Calculated properties

Within PET-OMAD-S (machine-learned potential), tetragonal AlNb (No. 141) (remark: without LO-TO splitting) is found to have a highest phonon wavenumber at q = 0 (without LO–TO splitting) of 326 cm⁻¹.
GaB2N2P (I-4m2) was studied in MACE-MPA-0 (machine-learned potential) (remark: without LO-TO splitting), where its highest phonon wavenumber at q = 0 (without LO–TO splitting) equals 701 cm⁻¹.